Compound  Space group  Case  Functional  V/N [Å^3/atom]
WTiS2Se2  P-6m2, No. 187  (0001)-plane biaxial strain: -2.4%  r²SCAN+D3(BJ)  19